First-principles data

According to rev-vdW-DF2//r2SCAN+rVV10, the etch reaction ZnCl2(s) + CH3OH(g) → ZnCl(OCH3)(g) + HCl(g) of ZnCl2 bulk phase [Pna21] (remark: only r2SCAN+rVV10 has a lab check's verdict) has an overall reaction energy per removed atom of 2.26 eV.